Q: What does TPSS give for Cu2CoSiS4 (space group I-42m) (remark: not the ground state)?
A: The N(E) within ~0.4 eV of EF is 0.276 states/eV per atom, the near-EF spin polarization is -40.63 % and the highest spin moment of any atom is 2.209 Bohr magnetons.

Task: estimate the PBEsol result for a Te-on-P substitution (next to 3 Cd and 1 Sn) in rhombohedral CdSnP2 (space group R3m) (7.14% Te substitution).
Answer: N(E) within ~0.4 eV of EF 0.181 states/eV per atom

Task: estimate the PBEsol result for a neutral Ta monovacancy in orthorhombic TaNb2N3 (space group Amm2) (simulation box of 30 atoms).
Answer: N(E) within ~0.4 eV of EF 0.236 states/eV per atom

Task: estimate the optB88-vdW result for neutral antisite S on the Se sublattice in hexagonal NbMoS2Se2 (space group P-6m2) (simulation box of 24 atoms) (remark: doubtful: the cells may differ in a second way, such as a distortion that only some of them made, so their differences needn't come from the stated change).
Answer: N(E) within ~0.4 eV of EF 0.451 states/eV per atom

Task: estimate the PW91 result for Pb substituting for Zr in ZrTiN2 (space group R-3m) (25% Pb).
Answer: N(E) within ~0.4 eV of EF 0.402 states/eV per atom

Task: estimate the PBEsol result for a neutral Si monovacancy (next to 2 Co, 2 Ni and 6 Si) in orthorhombic CoNi3Si8 (space group Pmmm) (simulation box of 24 atoms).
Answer: N(E) within ~0.4 eV of EF 0.268 states/eV per atom

Task: estimate the PBEsol result for B substituting for C in ZrNbCN (space group P4/mmm) (under +3.6% of biaxial strain in the (001) plane (on the ordered crystal's own axes), 1 in 8).
Answer: N(E) within ~0.4 eV of EF 0.372 states/eV per atom

Task: estimate the LDA result for trigonal Ta3NbS7Se (space group P3m1) (remark: doubtful).
Answer: N(E) within ~0.4 eV of EF 0.663 states/eV per atom

Q: What does PBE give for ZrTi2 (space group P6/mmm)?
A: The N(E) within ~0.4 eV of EF is 1.144 states/eV per atom.

Task: estimate the SCAN result for a Pd-on-Co substitution in rhombohedral CoSi2 (space group R-3m) (1-in-8 doping, with -1% equibiaxial strain parallel to (111)).
Answer: N(E) within ~0.4 eV of EF 0.293 states/eV per atom

Q: What does r²SCAN give for trigonal Ti2S3Se (space group P3m1)?
A: The N(E) within ~0.4 eV of EF is 0.165 states/eV per atom.

Task: estimate the vdW-DF-C09 result for tetragonal Hf3Ge2 (space group P4/mbm).
Answer: N(E) within ~0.4 eV of EF 0.637 states/eV per atom

Q: What does optB88-vdW give for monoclinic Hf2SSeTe2 (space group Cm)?
A: The N(E) within ~0.4 eV of EF is 0.163 states/eV per atom.

Q: What does GFN1-xTB (tight binding) give for monoclinic NbMoS4 (space group Cm) (remark: doubtful: it relaxed to a cell whose proportions differ from the given one's by over 8%)?
A: The N(E) within ~0.4 eV of EF is 0.579 states/eV per atom.

Task: estimate the revTPSS result for orthorhombic HfNi4AsP (space group Cmmm).
Answer: N(E) within ~0.4 eV of EF 0.685 states/eV per atom

Task: estimate the PBEsol result for a Bi-on-Cu substitution in tetragonal HgBa2CuO4 (space group P4/mmm) (1 out of 4) (remark: doubtful).
Answer: N(E) within ~0.4 eV of EF 0.223 states/eV per atom

Q: What does PBE give for cubic InW (space group Pm-3m)?
A: The N(E) within ~0.4 eV of EF is 0.980 states/eV per atom, the polarization-averaged intraband plasma energy is 6.335 eV, the orientationally averaged ρλ figure of merit is 7.373 10⁻¹⁶ Ω m² and the mixing enthalpy (reference states: W and In, both in space group Im-3m) is 996.9 meV per atom.

Q: What does PBE give for a neutral Ge monovacancy (site 4 of 7) in orthorhombic Sn5Ge11 (space group Pmm2) (simulation box of 32 atoms)?
A: The N(E) within ~0.4 eV of EF is 0.211 states/eV per atom.

Task: estimate the PBE result for a C-on-N substitution (site 1 of 3) in monoclinic HfZr4N5 (space group C2/m) (1 out of 15).
Answer: N(E) within ~0.4 eV of EF 0.309 states/eV per atom

Q: What does PBEsol give for orthorhombic Nb3V2CN4 (space group Amm2) (remark: doubtful)?
A: The N(E) within ~0.4 eV of EF is 0.363 states/eV per atom.

Q: What does r²SCAN give for monoclinic Sn2Te3Se (space group Cm)?
A: The N(E) within ~0.4 eV of EF is 0.454 states/eV per atom.

Q: What does PBE give for a neutral As-on-Nb antisite (site 2 of 2) in NbMoAs2 (space group P-3m1) (32-atom cell)?
A: The N(E) within ~0.4 eV of EF is 0.483 states/eV per atom.

Q: What does PBEsol give for monoclinic Hf2Zr3N5 (space group C2/m)?
A: The N(E) within ~0.4 eV of EF is 0.322 states/eV per atom.

Task: estimate the PBE result for orthorhombic Al2Cu (space group Cmcm).
Answer: N(E) within ~0.4 eV of EF 0.343 states/eV per atom